Calculated properties

According to r2SCAN+U, a neutral oxygen vacancy in V2O3 (Iba2) (Wyckoff 8c, x = 0.09, y = 0.11, z = 0.15, oxygen-rich) has a change in total magnetic moment of 0.0 μ_B.
According to r2SCAN+U, a neutral barium vacancy in BaCo2(AsO4)2 (R-3) (barium chemical potential at its upper limit) has a change in total magnetic moment of 2 μ_B.
At the r2SCAN level, a neutral silicon vacancy in Zr3SiO8 (I-42m) (silicon chemical potential at its upper limit) shows a change in total magnetic moment of 0.0 μ_B.
According to r2SCAN+U, a neutral oxygen vacancy in CaTi4O8 (P-1) (2i, frac. coords. 0.32 0.19 0.31, μ_O at the O-rich limit) has a change in total magnetic moment of 0.0 μ_B.